Compound & Symmetry & Method & Permittivity at 633 nm (ε1) & Permittivity at 633 nm (ε2) \\
\hline
Rh₉Sr₂B₆ & P6/mmm, hexagonal & r²SCAN & -1.6 & 17 \\
In₂CdIrRb & P4/mmm, tetragonal & r²SCAN & 15 & 11 \\
AuAg₂AsTe₄ & P2/m, monoclinic & r2SCAN+rVV10 & -8.6 & 38 \\
Pd₃IrMg₄ & P4/mmm, tetragonal & r²SCAN & -11 & 12 \\